When the reaction TiCpCl3* → TiCl3* + (Cp)* on Si/Ti-terminated C54-TiSi2(131) (axes a < b < c) is calculated with r2SCAN+rVV10//rev-vdW-DF2 (remark: this method puts whole depositions too far uphill), the energy change of the surface reaction, each species adsorbed on its own is -1.63 eV.

We ran r2SCAN+rVV10 on the band of the O-H stretch of hydrogen-bonded OH bonded to two Hf (3 modes per cell) at the reacting site before the step N-H* + MoO2Cl2 → N-MoO2Cl* + HCl on aminated monoclinic HfO2(001), with 3.8 bridging NH2 and 3.8 bridging OH per nm² (1.1 nm² cell) (remark: not checked against measurements) and found that its per-cell infrared absorption intensity for light polarized normal to the surface is 4.8 km/mol.

We ran r2SCAN+rVV10 on yttrium and hydrogen co-doped monoclinic Hf0.5Zr0.5O2 (P21/c) with cation-site and anion-site dopant fractions of 6.25% and 3.12% respectively (stress-free, one quasi-random Hf15Zr15Y2O62H2 cell) (remark: not checked against measurements) and found that its energy difference from the polar Pca2_1 phase, E − E(Pca2_1) is -30.6 meV per formula unit.

We ran RPBE on rescaled r2SCAN geometries on the interstitial-interstitial O–S complex in CuAl2 [I4/mcm] (θ phase structure, 96-site supercell, 4.47 Å apart, sharing no host neighbours, O beside 4 Al, S beside 4 Al) (remark: not checked against measurements; the lone S has another site of nearly the same energy) and found that its binding energy Eb (positive values indicate an attractive interaction) is -0.123 eV.